Calculated properties

| crystal | symmetry | case | functional | remark | result |
|---|---|---|---|---|---|
| Ba3Hf4O12Sr | No. 38 | (001) in-plane biaxial strain of +3.6%, no out-of-plane cell relaxation | HSE12 | - | calculated smallest direct gap 5.514 eV |
| CGe3PbSi3 | No. 25 | - | DFT-HSE06 | without LO-TO splitting | highest optical phonon frequency at Γ 762 cm^-1 |
| RhCu2Zn4 | I4/mmm | - | DFT-r2SCAN | - | phonon-induced electrical resistivity parallel to the basal plane at 300 K 28.19 μΩ·cm; phonon resistivity ρ_ph parallel to c at T = 300 K 12.07 μΩ·cm; electron-phonon coupling constant λ 0.296; electronic mean free path at T = 300 K 10.13 nm |
| Mo2O6TiV | No. 146 | under biaxial strain of +1.2% in the (0001) plane | DFT-PBEsol | doubtful: it relaxed to a cell whose proportions differ from the given one's by over 8% | magnetic moment per atom 0.09 μB/atom |